{"compound": "Ga3In3SSe5", "space_group": "Cm, monoclinic", "method": "r²SCAN+rVV10", "directionally averaged hole effective mass (harmonic mean) [m0]": 0.304}
{"compound": "TiZrHfS3Se3", "space_group": "R3, rhombohedral", "method": "MS2", "directionally averaged hole effective mass (harmonic mean) [m0]": 0.279}
{"compound": "Pt3NiO8", "space_group": "P-3m1, trigonal", "method": "HSE06 hybrid DFT", "directionally averaged hole effective mass (harmonic mean) [m0]": 1.961}
{"compound": "Sn2Si5", "space_group": "C2/m, monoclinic", "method": "r²SCAN+rVV10", "remark": "doubtful: the gap is so narrow that the bands may be inverted", "directionally averaged hole effective mass (harmonic mean) [m0]": 0.176}